MoPt3P5 (space group P21/c) / r2SCAN+rVV10 / magnetization M: 0.00 μB/atom
Sn2TaO6 (space group C2) / r2SCAN+rVV10 / calculated minimum direct band gap: 0.89 eV
monoclinic Y2MoO7 (space group P21, #4) / r2SCAN+rVV10 / E_form: -2.88 eV atom⁻¹
tetragonal Pt7NiFe8 (space group P4/mmm, #123), double counting: fixed, kelvin: 600 / r2SCAN+DMFT at 600 K with a fixed double counting / percentage of magnetic-ion-derived states at the poorer edge of the DMFT gap E_g, reported as 0 if E_g is zero or set by a wide band: 0.00 %
hexagonal In2FeSiSe6 (space group P63/mcm, #193) / r2SCAN+rVV10 / largest atomic magnetic moment: 3.40 μB / saturation magnetization: 0.00 T / energy of the lowest non-ferromagnetic order relative to the ferromagnetic state: -66 meV per magnetic atom
monoclinic SnGeC (space group C2/m, #12) / r2SCAN / magnetization M: 0.00 μB/atom
orthorhombic ZnB4Sb3 (space group Cmcm, #63) / r2SCAN+rVV10 / V/N: 16.4 A^3/atom
Be13Si3B6C2 (space group P-4m2) / r2SCAN / V/N: 8.1 A^3/atom
orthorhombic RuGa2O6 (space group Pbcn, #60) / r2SCAN / largest atomic magnetic moment: 0.80 μB / saturation magnetization: 0.00 T / energy of the lowest non-ferromagnetic order relative to the ferromagnetic state: -45 meV per magnetic atom
orthorhombic SnBiBa3O4 (space group Pmmn, #59) / r2SCAN / V/N: 22.2 A^3/atom
orthorhombic Co9Cu3O16 (space group C222, #21) / r2SCAN+U / largest atomic magnetic moment: 2.45 μB / saturation magnetization: 0.00 T / energy of the lowest non-ferromagnetic order relative to the ferromagnetic state: -15 meV per magnetic atom
NiTa2O6 (space group P42/mnm) / r2SCAN+U / theoretical density: 8.41 g/cm3
SrLa2ZnO5 (space group P21/c) / r2SCAN / V/N: 14.8 A^3/atom
rhombohedral calcium nitride (space group R32, #155) / r2SCAN / theoretical density: 2.71 g/cm3 / E_compound − E_competing phases: 207 meV atom⁻¹ / atomization energy per atom: 3.91 eV atom⁻¹ [experimental value: Ca3N2 (γ): density 2.63 g/cm³ (X-ray)]
monoclinic Al3O5H (space group C2, #5) / r2SCAN / bulk modulus: 224 GPa
monoclinic In3LuO6 (space group P21/c, #14), no spin / r2SCAN / V/N: 12.8 A^3/atom